At the HSE level, LaAg8Te6 (#148) shows a N(E) within ~0.4 eV of EF of 0.313 states/eV per atom.

According to GGA-PBEsol, the (100) AgCd2GaO4 surface (#121) (d_slab = 5.1 Å) has a surface energy of 1.15 J/m2.

At the LDA level, LiYBr4 (P2/m) shows a computed band gap Eg of 2.93 eV.

According to MS-B86bl, HfZrIr4 (F-43m) has a V/N of 16.5 A^3/atom.